Simulation summary

Within r2SCAN meta-GGA, Ag at the Σ13 (510) symmetric tilt boundary with a [001] tilt axis in bcc molybdenum (taking the place of molybdenum atoms, 1.32 solute atoms per square nanometre) is found to have a min. Ag-Mo interatomic distance, d_min of 2.94 angstrom, an Ag solute Bader net charge of -0.46 e and an expansion normal to the boundary relative to the clean boundary of 0.05 angstrom.